Mg3TaPd4 (1 1 0) surface (#123), 6.2 Å film; DFT (r2SCAN); surface energy per unit area 1.50 J/m^2